intermetallic Y3Zn2Ga in P4/mmm
functional: r²SCAN
V/N: 22.7 A^3/atom

intermetallic CaMgPtGa in Amm2
functional: r²SCAN
shear modulus: 28.3 GPa
Young's modulus: 73.6 GPa
negative ratio of transverse to axial strain: 0.30
mass per unit volume: 6.60 g cm⁻³
bulk modulus: 60.0 GPa
universal anisotropy index A^U: 1.3

Pt3Se4 in Fd-3m
functional: r²SCAN
remark: metallic, and in good metals electrons carry most of the heat
B/G: 3.70
longitudinal speed of sound: 3.96 km s⁻¹
transverse acoustic velocity: 1.76 km s⁻¹
mean sound velocity vm: 1.99 km s⁻¹
Debye temperature: 215 K
minimum lattice thermal conductivity κ_min: 0.55 W m-1 K-1

nickel silver antimonide NiAgSb4 in P21/c
functional: r²SCAN
nickel 3d density of states at the Fermi energy per eV per nickel atom: 0.46
silver 4d density of states at the Fermi energy per eV per silver atom: 0.11
antimony 5s density of states at the Fermi energy per eV per antimony atom: 0.065
antimony 5p density of states at the Fermi energy per eV per antimony atom: 0.54

cesium rubidium vanadium fluoride CsRb2V3F12 in P-1
functional: r²SCAN+U
size of the Rb NMR quadrupolar coupling CQ: 8.48 MHz
frequency of the uppermost Rb NQR line: 4.30 MHz

PdPt4 in Immm
functional: HSE06
calculated energy band gap: 0.00 eV

silver sulfide Ag5S in Cmmm
functional: r²SCAN
heat of formation: 0.01 eV per atom

NbZn2In in P4/mmm
functional: r²SCAN
bulk elastic modulus: 125 GPa

palladium platinum antimonide Pd2PtSb4 in C2/m
functional: r²SCAN
bare Drude plasma energy: 4.92 eV
minimum unscreened plasma energy over polarizations: 3.68 eV
lowest plasmon excitation energy: 16.43 eV
quasi-static Q_LSPR (−ε1/ε2) at 633 nm: 0.30
absorptance averaged over the solar spectrum in the opaque limit: 34 %
daylight transmittance of a 10 nm film: 19 %

calcium palladium oxide CaPd3O6 in Cmmm
functional: r²SCAN shifted to the HSE06 gap
index of refraction along a at a wavelength of 589 nm: 3.89
index of refraction for b-polarized light (589 nm): 4.00
refractive index at 589 nm for light polarized along c: 3.88

La2Mn2C3 in C2/m
functional: r²SCAN
EFG Vzz (La): -14.6 ×10²¹ V/m²
EFG asymmetry parameter η at the La site: 0.45
size of the La NMR quadrupolar coupling CQ: 72.5 MHz
frequency of the uppermost La NQR line: 15.2 MHz
EFG Vzz (Mn): -2.02 ×10²¹ V/m²
EFG asymmetry parameter η at the Mn site: 0.71

intermetallic Ag3Zn6Al in P21/m
functional: r²SCAN
silver 4d density of states at the Fermi energy per eV per silver atom: 0.038
zinc 3d density of states at the Fermi energy per eV per zinc atom: 0.006
aluminum 3p density of states at the Fermi energy per eV per aluminum atom: 0.26

ScTe in P-6m2
functional: r²SCAN+rVV10
product of resistivity and electron mean free path along the least favourable axis: 41.6 ×10⁻¹⁶ Ω m²
degree of transport spin polarisation: -5 %

Cu2MgO4 in Imma
functional: r²SCAN
occupation n_3d per Cu atom: 9.0
normalized first moment of the occupied Cu 3d projected density of states about EF: -3.27 eV
occupation n_2p per O atom: 5.1
normalized first moment of the occupied O 2p projected density of states about EF: -3.30 eV

ReAcPO in P4/nmm
functional: r²SCAN
occupation n_6d per Ac atom: 1.4
normalized first moment of the occupied Ac 6d projected density of states about EF: -3.78 eV
occupation n_5f per Ac atom: 0.5
normalized first moment of the occupied Ac 5f projected density of states about EF: -3.23 eV
occupation n_5d per Re atom: 6.1
normalized first moment of the occupied Re 5d projected density of states about EF: -2.68 eV

AgPb(SeO3)2 in C2/c
functional: r²SCAN
V/N: 16.4 A^3/atom

protactinium bromide PaBr11 in P-1
functional: r²SCAN+rVV10
EFG Vzz (Pa): 16.7 ×10²¹ V/m²
EFG asymmetry parameter η at the Pa site: 0.12

lanthanum bismuth aluminum oxide LaBiAl2O6 in Imm2
functional: r²SCAN
pressure coefficient of the band gap dE_g/dP: -14.9 meV/GPa
calculated bandgap volume deformation potential αV: 2.46 eV
bulk modulus: 165 GPa

intermetallic SrPdZn in P63/mmc
functional: r²SCAN
average Sr Bader charge: 1.37 e
average Pd Bader charge: -1.20 e
average Zn Bader charge: -0.18 e

CaGe3Se4 in Pm
functional: r²SCAN+rVV10
shear modulus: 21.9 GPa
Young's modulus: 55.6 GPa
negative ratio of transverse to axial strain: 0.27
mass per unit volume: 4.94 g cm⁻³
bulk modulus: 37.9 GPa
universal anisotropy index A^U: 3.7

intermetallic Ag2Ga3 in C2/c
functional: r²SCAN
bare Drude plasma energy: 5.59 eV
minimum unscreened plasma energy over polarizations: 5.25 eV
lowest plasmon excitation energy: 11.67 eV
quasi-static Q_LSPR (−ε1/ε2) at 633 nm: 0.87
absorptance averaged over the solar spectrum in the opaque limit: 24 %
daylight transmittance of a 10 nm film: 16 %

Bi2Se3O9 in P21/c
functional: r²SCAN
mean Bader atomic volume of bismuth: 17.9 Å^3
mean Bader atomic volume of selenium: 15.8 Å^3
mean Bader atomic volume of oxygen: 15.0 Å^3

intermetallic SrIn2Sn2 in I4/mmm
functional: r²SCAN
heat of formation: -0.29 eV per atom

Cu2In2Sn in C2/c
functional: r²SCAN
C11: 110 GPa
C12: 51.9 GPa
C13: 54.0 GPa
C22: 93.3 GPa
C23: 60.0 GPa
C33: 105 GPa

C13H14FNO7S in P21
functional: r²SCAN+rVV10
V/N: 9.1 A^3/atom

intermetallic LaSn4 in Imma
functional: r²SCAN
Sn–Sn nearest-neighbor distance: 2.98 Å
shortest La–Sn distance: 3.35 Å

La8In in C2/m
functional: r²SCAN
plasma energy ħω_p: 2.77 eV
RMS Fermi velocity: 2.83 ×10⁵ m/s
ρλ: 19.3 ×10⁻¹⁶ Ω m²
minimum plasma energy ħω_p: 2.57 eV
max. plasma freq.: 2.89 eV
product of resistivity and electron mean free path along the most favourable axis: 18.0 ×10⁻¹⁶ Ω m²

WCoNiRu in Pmmm
functional: r²SCAN
occupation n_5d per W atom: 4.9
normalized first moment of the occupied W 5d projected density of states about EF: -3.61 eV
occupation n_3d per Co atom: 7.7
normalized first moment of the occupied Co 3d projected density of states about EF: -2.50 eV
occupation n_3d per Ni atom: 8.8
normalized first moment of the occupied Ni 3d projected density of states about EF: -2.35 eV

intermetallic V2W5 in C2/m
functional: r²SCAN
ε2^inter(3 eV): 23
ε2^inter(5 eV): 22

La7NBr12 in R-3
functional: r²SCAN+rVV10
mean Bader atomic volume of lanthanum: 23.7 Å^3
mean Bader atomic volume of nitrogen: 17.3 Å^3
mean Bader atomic volume of bromine: 37.5 Å^3

intermetallic AgAu4Sn in C2/m
functional: r²SCAN
shortest Ag–Au distance: 2.91 Å
shortest Au–Sn distance: 2.96 Å

intermetallic Mg6Ga2Al in C2/m
functional: r²SCAN
shortest Mg–Al distance: 2.93 Å
shortest Mg–Ga distance: 2.96 Å
Mg–Mg nearest-neighbor distance: 2.96 Å